Calculated properties

With GGA-PBE, we obtain for ordered Rb0.75Na0.25O3 (I-42m) (remark: doubtful) a DOS within ~0.4 eV of EF of 0.635 states/eV per atom. Calculations on an As dopant on a P site (next to 3 Al and 1 In) in In2AlN2P (P3m1) (1 in 6) with LDA yield a DOS within ~0.4 eV of EF of 0.079 states/eV per atom. Calculations on Nb2ZrC3 (P-3m1) with GGA-PBE yield a DOS within ~0.4 eV of EF of 0.317 states/eV per atom. Calculations on Li2AuCd (Fm-3m) with GGA-PBEsol yield a DOS within ~0.4 eV of EF of 0.288 states/eV per atom. With GGA-PBEsol, we obtain for Nb4C3 (Fmmm) a DOS within ~0.4 eV of EF of 0.427 states/eV per atom. With revPBE, we obtain for a N dopant on an O site (next to 3 Ir) in WIr3O8 (R-3) (12.5% N) a DOS within ~0.4 eV of EF of 0.250 states/eV per atom. With PBE+D3(BJ), we obtain for GeSiCSn (P3m1) a DOS within ~0.4 eV of EF of 0.062 states/eV per atom. With GGA-PBEsol, we obtain for SrAlSi (P-6m2) a DOS within ~0.4 eV of EF of 0.397 states/eV per atom. Calculations on Co4C (Pm-3m) with optB88-vdW yield a DOS within ~0.4 eV of EF of 1.417 states/eV per atom, a spin polarisation near the Fermi level of -54.39 % and a largest atomic spin magnetic moment of 1.943 μ_B. Calculations on δ-WN (P-6m2) with GGA-PBE yield a DOS within ~0.4 eV of EF of 0.509 states/eV per atom. Calculations on TiTa2VO8 (P2/m) with GGA-PBEsol yield a DOS within ~0.4 eV of EF of 0.475 states/eV per atom, a spin polarisation near the Fermi level of 53.15 % and a largest atomic spin magnetic moment of 1.843 μ_B. Calculations on MoIrO4 (P2_1/c) with GGA-PBEsol yield a DOS within ~0.4 eV of EF of 0.366 states/eV per atom and a spin polarisation near the Fermi level of 40.50 %.